Y on C's site in 3C-SiC in F-43m (charge +3, Y relaxed off the site, no free-carrier scattering, 1e20 defects/cm³) was studied in HSE06 (partly with r2SCAN force constants) + T-matrix and Boltzmann transport (remark: the same calculation in r2SCAN missed its lab check on dopants that give free carriers; the defect's scattering is probably a little low; may not be converged in the phonon mesh; from a small supercell, whose images affect the defect strongly), where its kL (T = 200 K) equals 168 W/m-K, its kL (T = 400 K) equals 117 W/m-K and its kL (T = 600 K) equals 93.0 W/m-K.